Simulation summary

Ba2CuZn in R3m by r²SCAN -> cell volume per atom 38.0 Å3/atom
Bi3TeI in R3m by rev-vdW-DF2 -> cell volume per atom 37.6 Å3/atom